Computed values

| Formula | Space group | System | Functional | Remark | Result |
|---|---|---|---|---|---|
| Ge₃Si₇ | Cm | +2.4% axial strain in the [100] direction | DFT-PBE | - | longest distance from Si to its first shell of neighbours 2.464 Å; mean transverse strain -0.428 % |
| Ta₂WCN₂ | Amm2 | +1.5% axial strain in the [010] direction | r2SCAN+rVV10 | - | density of states within about 0.2 eV of the Fermi level 0.129 states/eV per atom; energy relative to the unstrained cell 3.514 meV/atom; uniaxial stress, positive in tension 6.737 GPa |
| Gd₂Pd₂Pb | P4/mbm | - | DFT-PBEsol | - | energy of formation -0.8 eV per atom |
| CdSe | P-6m2 | - | WC | doubtful: it includes the strain energy of another functional's geometry | energy relative to the wurtzite structure 270.0 meV/atom |